DFT (r2SCAN) run on tetragonal Co1 Fe4 (I4/mmm, tetragonal) finished: volume scaling exponent of the magnetic moment = 0.44, K = 192 GPa
r2SCAN+rVV10 shifted to the HSE06 gap run on monoclinic Br6 K1 Os1 (C2/c, monoclinic) finished: calculated absorption threshold measured from the band-gap energy = 0.07 eV, energy at which direct absorption first reaches 10 per micrometre = 1.86 eV, absorption coefficient at 589 nm from direct transitions = 31 per μm, photovoltaic efficiency limit of a 0.5 μm film from direct optical transitions = 28.2 %
r2SCAN+U run on monoclinic Ba1 Ca1 F7 Ni1 (P21/c, monoclinic) finished: mean atoms-in-molecules (AIM) basin volume for Ba = 23.8 Å3, mean atoms-in-molecules (AIM) basin volume for Ca = 11.6 Å3, mean atoms-in-molecules (AIM) basin volume for Ni = 7.1 Å3, mean atoms-in-molecules (AIM) basin volume for F = 13.9 Å3
r2SCAN+rVV10 run on trigonal Br6 Na1 Np1 Sr1 (P-31c, trigonal) finished: nearest-neighbour bond length d(Np–Br) = 2.90 Å, nearest-neighbour bond length d(Na–Br) = 2.91 Å, nearest-neighbour bond length d(Sr–Br) = 3.05 Å
r2SCAN + SOC run on hexagonal As2 Ca1 O6 (P63/mcm, hexagonal) finished: VB spin splitting = 0.00 meV, valence-band spin-splitting coefficient α = 0.00 eV Å, energy separation of the spin-split conduction bands = 0.00 meV, spin-splitting coefficient αCB = 0.00 eV Å
r2SCAN+rVV10 shifted to the HSE06 gap run on C3H18ClLaNO13P3 (Cc) finished: refractive index at 589 nm for light polarized at 31° to a = 1.61, refractive index along the b axis at 589 nm = 1.61, n(589 nm) at 56° from c = 1.63
DFT (r2SCAN) run on tetragonal Ag1 Au4 Ba2 Zn3 (P-4m2, tetragonal) finished: stiffness coefficient c11 = 93.2 GPa, stiffness coefficient c12 = 41.5 GPa, stiffness coefficient c13 = 59.3 GPa, stiffness coefficient c33 = 85.8 GPa, stiffness coefficient c44 = 21.2 GPa, stiffness coefficient c66 = 7.6 GPa
r2SCAN+rVV10 run on LaTl5Po4 (C2/m) finished: number of 5d electrons per lanthanum atom in filled states = 1.8, mean energy of the filled lanthanum 5d states measured from the valence band edge = -2.24 eV, number of 4f electrons per lanthanum atom in filled states = 0.2, mean energy of the filled lanthanum 4f states measured from the valence band edge = -1.04 eV, number of 6s electrons per thallium atom in filled states = 1.8, mean energy of the filled thallium 6s states measured from the valence band edge = -5.32 eV
r2SCAN+U+rVV10 run on rhombohedral Cl8 Ge1 Mn3 (R-3m, rhombohedral) finished: electron band mass = 2.50 m₀
r2SCAN+U shifted to the HSE06 gap run on K4PaU3O12 (Im-3m) finished: energy at which direct absorption first reaches 10 per micrometre = 5.18 eV, absorption coefficient at 589 nm from direct transitions = 0.00 per μm, photovoltaic efficiency limit of a 0.5 μm film from direct optical transitions = 0.0 %
DFT (r2SCAN) run on trigonal Bi1 O6 Ru1 Y1 (P-31c, trigonal) finished: G-modulus = 63.1 GPa, elastic modulus (E) = 158 GPa, Poisson ratio (ν) = 0.25, mass density = 6.82 g/cm³, K = 98.0 GPa, universal anisotropic index = 0.84
DFT (r2SCAN) run on tetragonal As4 Au3 Mg1 Sr2 (P-4m2, tetragonal) finished: unsigned quadrupole coupling constant (QCC) of Mg = 1.68 MHz, Mg NQR frequency ν_NQR (highest line) = 0.505 MHz